r2SCAN gives Cr2GeS4 (space group Fd-3m) an interband contribution to ε2 at 3 eV of 8.1 and an interband contribution to ε2 at 5 eV of 9.2.